Task: estimate the HSE06 on r²SCAN geometries result for a Zn atom (bonded to 4 O; 3.96 Å from the defect) at an O vacancy (charge +2; the missing O was bonded to 3 Ga and 1 Zn; nearest metals Ga at 2.1 Å, Zn at 2.3 Å, Ga at 2.4 Å, Ga at 2.4 Å and Ga at 3.1 Å) in reduced-density amorphous InGaZnO4 (ρ = 5.53 g cm⁻³) (remark: such values missed their lab check; a learned potential made the glass).
Answer: ⁶⁷Zn C_Q -27.9 MHz